Computed values

## ordered Mo0.75W0.25N (P-6m2, hexagonal), +1.6% [11-20] uniaxial strain, lateral dimensions fixed
HSE06 results
density of states within about 0.2 eV of the Fermi energy: 0.376 states/eV per atom
energy difference ΔE with respect to the unstrained lattice: 5.230 meV/atom
uniaxial tensile stress (negative in compression): 10.20 GPa

## scheelite lutetium niobate (I4_1/a, tetragonal)
PBEsol results
remark: doubtful: the cell is unstable against strain in DFT
single-crystal elastic constant C11: 281.9 GPa
single-crystal elastic constant C12: 130.9 GPa
single-crystal elastic constant C13: 73.04 GPa
single-crystal elastic constant C33: 229.6 GPa
single-crystal elastic constant C44: 32.97 GPa

## Sc2KF7 (Cmmm, orthorhombic)
HSE06 results
theoretical Eg: 8.3 eV

## Co8Pd (I4/mmm, tetragonal), +3% biaxial (001) strain at constant perpendicular cell length
PBEsol+SOC results
density of states within about 0.2 eV of the Fermi energy: 1.232 states/eV per atom
largest local spin magnetic moment μ_spin: 1.750 Bohr magnetons
largest orbital moment magnitude on any atom: 0.088 Bohr magnetons

## AlSnO3 (P-31m)
r2SCAN results
remark: without LO-TO splitting
highest-frequency Γ mode without LO–TO splitting: 769 cm^-1

## MgV2Br6 (C2/m)
rVV10 results
remark: not the ground state
shear modulus (VRH average): 13.07 GPa
modulus of elasticity (Hill average): 33.43 GPa
largest local spin magnetic moment μ_spin: 2.669 Bohr magnetons
Poisson's ratio νH in the Hill approximation: 0.278

## Li2GeSSe2 (Cmc2_1, orthorhombic)
r2SCAN results
remark: doubtful
directionally averaged hole effective mass (harmonic mean): 1.022 m₀

## aluminum thiophosphate (I-4, tetragonal), -1% (001) biaxial strain
r2SCAN results
energy difference ΔE with respect to the unstrained lattice: 0.399 meV/atom
mean in-plane stress (negative in compression): -0.251 GPa

## MgMnSi (P4/nmm)
rVV10 results
remark: not the ground state
K0: 95 GPa

## GeCl4 (I-42m)
r2SCAN+D3(BJ) results
lowest zone-centre optic mode frequency (negative when imaginary): 58.60 cm^-1

## Sn2CdPbSb4 (I-4, tetragonal), +0.8% (001) biaxial strain
r2SCAN results
length of lattice vector a: 6.871 Å
unit cell dimension c: 12.92 Å
crystal density: 5.686 g/cm^3
mean nearest-neighbour distance: 2.882 Å
minimum first-shell coordination distance d_min of Cd: 2.882 Å
distance from cadmium to the furthest atom in its first coordination sphere: 2.882 Å

## ScWN3 (P21/m)
r2SCAN results
polycrystalline shear wave velocity: 2.909 km s⁻¹
θD^el: 403.6 K

## Ga6P3SbAs2 (Cm, monoclinic)
GFN1-xTB (tight binding) results
volume: 24 Å³ per atom

## ZnAgAu2 (P4/mmm, tetragonal)
r2SCAN+SOC results
volume: 16 Å³ per atom

## CaF2-type iron disilicide
PBEsol results
density of states within about 0.2 eV of the Fermi energy: 0.873 states/eV per atom
mean Fermi speed: 4.090 10⁵ m/s

## SnZn2AuLa (I4mm, tetragonal)
PBEsol results
K0: 84 GPa